Crystal & Space group & Method & Remark & Net moment [μB per atom] \\
\hline
BaMg27B48 & No. 189 & r2SCAN & - & 0.00 \\
NiIn3 & No. 139 & r2SCAN & - & 0.00 \\
BaSrTaWO3N3 & No. 9 & r2SCAN+rVV10 & - & 0.00 \\
SmNi4In & No. 216 & r2SCAN & 4f moments left out & 0.00 \\